## In₂AsP at a strain of +1.8%
VASP (HSE06, coarse mesh) results
log₁₀ C_eeh (direct): -29.63 cm⁶/s
energy offset of the lowest satellite valley (X or L): 0.990 eV